Computed values

Within r2SCAN, the (100) facet of CaMnFeGe2 (space group I-4m2, tetragonal) (5.8 Å film) is found to have a net magnetization of 0.98 μ_B/atom. The (100) facet of Rb2PdSSe (space group Imm2, orthorhombic) (5.6 Å film) was studied in mBEEF (remark: doubtful: it includes the strain energy of another functional's geometry), where its surface energy per unit area equals 0.67 J/m^2. The (100) facet of BaAuAl2Ge (space group I4mm, tetragonal) (8.9 Å film) was studied in SOGGA (remark: doubtful: it includes the strain energy of another functional's geometry), where its surface energy per unit area equals 1.03 J/m^2. A neutral Se vacancy (next to 2 Sn and 1 Ti) in a sheet of TiSnS3Se (36-atom cell) was studied in GAM, where its calculated ε(lowest unoccupied) − ε(highest occupied) equals 0.171 eV. Ti5Mn4Fe (space group P4/mmm, tetragonal) was studied in r2SCAN (remark: doubtful), where its near-Fermi-level density of states (DOS, window half-width ≈ 0.4 eV) equals 0.901 states/eV per atom, its spin polarization around the Fermi energy equals -55.81 % and its maximum site-projected spin moment equals 2.231 Bohr magnetons. The (100) facet of VSiSb (space group P4/nmm, tetragonal) (7.0 Å film) was studied in PBEsol, where its net magnetization equals 0.24 μ_B/atom. Ca2MgS3 (space group Immm) was studied in PET-OMat-S+D3(BJ) (machine-learned potential), where its volume equals 20.7 Å³/atom. Within mBJ, Fe substituting for Al in ScAl2N3 (space group I-4m2) (1 in 10) is found to have a M_tot per cell of 5 Bohr magnetons and a maximum site-projected spin moment of 3.846 Bohr magnetons. The point defect Pb_Al in a sheet of AlCl3 (aluminum chloride) (1 in 8) was studied in LDA, where its E_vac − E_CBM equals 6.89 eV. TiV3C2P2 (space group P3m1, trigonal) was studied in PBEsol, where its lowest ω_opt(Γ) (< 0 if imaginary) equals 169.6 1/cm. A 2D form of ordered GaSe0.5S0.5 (space group P-3m1, trigonal) (1 layer) was studied in r2SCAN+D3(BJ) (remark: doubtful), where its E_vac − E_CBM equals 3.48 eV. Within r2SCAN, a thin film exposing the (110) face of ordered Mg0.8Zn0.2Ag (about 9 Å thick, with Al for the outermost Mg) is found to have a work function of 4.56 eV. The (11-20) surface of KScO2 (space group P63/mmc) (6.4 Å film) was studied in r2SCAN+D3(BJ), where its ionization potential equals 3.87 eV. Ba3LaAg4 (space group P4/mmm, tetragonal) was studied in PBEsol, where its near-Fermi-level density of states (DOS, window half-width ≈ 0.4 eV) equals 0.842 states/eV per atom. Within r2SCAN, the point defect V_N (q = 0) in MgY3N (space group Pm-3m, cubic) (40-atom cell, from the pure elements) is found to have a formation energy E_f of 4.27 eV. Within r2SCAN, the point defect V_As (q = 0) (next to 4 Al) in InAl5As3Sb3 (space group P3m1, trigonal) (36-atom cell, from the pure elements) is found to have a formation energy E_f of 4.20 eV.